Simulation summary

We ran r2SCAN ΔSCF on an O atom (of a hydroxyl; neighbours Zn at 2.03 Å (which has 4 O), Zn at 2.07 Å (5 O), In at 2.35 Å (6 O); H at 0.970 Å; 0.97 Å from the defect) at interstitial H (charge +1; as a hydroxyl; nearest metals In at 2.5 Å, Zn at 2.5 Å, Zn at 2.5 Å, Ga at 2.8 Å and Zn at 3.1 Å) in amorphous InGaZnO4 (remark: a learned potential made the glass; without the cell's charged background, about 0.2 eV higher per unit of positive charge) and found that its core-level O 1s binding-energy shift (relative to its element's mean in the defect-free film) is 2.08 eV.